DFT results

## RbGa4O(OH)3F8 (space group P1, No. 1)
r²SCAN results
self-trapping energy of the hole polaron: 1.50 eV
hole polaron level depth (ε_pol − E_VBM): 3.05 eV

## NaNbO3 (space group R3c, No. 161)
r²SCAN results
self-trapping energy of the hole polaron: 0.58 eV
hole polaron level depth (ε_pol − E_VBM): 1.72 eV

## Nd2Be2O5 (space group C2/c, No. 15)
r²SCAN results
self-trapping energy of the hole polaron: 0.89 eV
hole polaron level depth (ε_pol − E_VBM): 2.46 eV

## CaWO4 (space group I41/a)
r²SCAN results
self-trapping energy of the hole polaron: 0.45 eV
hole polaron level depth (ε_pol − E_VBM): 1.65 eV

## Ba2Sr4Hf3O10S2 (space group Cmce, No. 64)
r²SCAN results
self-trapping energy of the hole polaron: 0.03 eV
hole polaron level depth (ε_pol − E_VBM): 1.14 eV

## CaYScHfO6 (space group Pc, No. 7)
r²SCAN results
self-trapping energy of the hole polaron: 0.56 eV
hole polaron level depth (ε_pol − E_VBM): 1.62 eV

## HP3-SiS2
r2SCAN+rVV10 results
remark: no self-trapped carrier was found
self-trapping energy of the hole polaron: 0.00 eV

## Li11Nb3WO15(O2) (space group Cm, No. 8)
r²SCAN results
self-trapping energy of the hole polaron: 1.30 eV
hole polaron level depth (ε_pol − E_VBM): 2.60 eV

## RbLiCuPO4 (space group P32, No. 145)
r²SCAN results
self-trapping energy of the hole polaron: 1.81 eV
hole polaron level depth (ε_pol − E_VBM): 3.26 eV

## kyawthuite (BiSbO4)
r2SCAN+rVV10 results
self-trapping energy of the hole polaron: 0.41 eV
hole polaron level depth (ε_pol − E_VBM): 1.33 eV

## Sr3WO6 (space group P21/c, No. 14)
r²SCAN results
self-trapping energy of the hole polaron: 0.92 eV
hole polaron level depth (ε_pol − E_VBM): 2.35 eV

## CO2 (space group Pa-3, No. 205)
r2SCAN+rVV10 results
self-trapping energy of the hole polaron: 0.04 eV
hole polaron level depth (ε_pol − E_VBM): 0.54 eV

## Ca4Ga6O12(O2) (space group R3m, No. 160)
r²SCAN results
self-trapping energy of the hole polaron: 1.60 eV
hole polaron level depth (ε_pol − E_VBM): 3.12 eV
depth of the self-trapped hole level on O: 3.12 eV

## oxammite ((NH4)2C2O4·H2O)
r2SCAN+rVV10 results
self-trapping energy of the hole polaron: 1.38 eV
hole polaron level depth (ε_pol − E_VBM): 3.41 eV

## BeB12H12 (space group C2/c, No. 15)
r2SCAN+rVV10 results
self-trapping energy of the hole polaron: 0.41 eV
hole polaron level depth (ε_pol − E_VBM): 1.61 eV

## K3La(O2)3 (space group P213)
r²SCAN results
self-trapping energy of the hole polaron: 1.18 eV
hole polaron level depth (ε_pol − E_VBM): 2.57 eV
depth of the self-trapped hole level on O: 2.57 eV